First-principles data

crystal; space group; system; theory; result
Ag1 H6 Rb2 Rh1; #164; biaxial ε∥ = -4.5%, (0001) plane; optB88-vdW; calculated band-gap energy 2.6 eV
Cd1 Hg1 Mg2 S3 Se1; #6; -; PBEsol; electron effective mass m* 0.16 m_0
Ca3 Sn1; #221; -; r2SCAN; formation enthalpy -0.5 eV per atom
Ag2 Ba2 S5 Sc2 Se1; #8; -; r2SCAN; volume 24 A^3/atom
Cu3PSe4; P-43m; -; r2SCAN; "density 5.436 g/cm³; average nearest-neighbor distance ⟨dNN⟩ 2.349 Å; a 5.476 Å; ⟨d⟩ from the P site to its 4 NNs 2.326 Å"
Al2 Ga3 In1 Sb6; #8; -; r2SCAN; "hole effective mass (harmonic mean over directions) 0.096 m_0; highest Γ-point phonon frequency of the simulation cell 317.6 1/cm; ΔH_mix relative to Ga2AlSb3 (Cm) and In2AlSb3 (Cm) 6.686 meV per atom"
BiAsSe2Te; P21/m; at 3 GPa; optB88-vdW; volume 27 A^3/atom
In2Al5P3Bi4; R3m; -; SevenNet-0 (machine-learned potential); volume 29 A^3/atom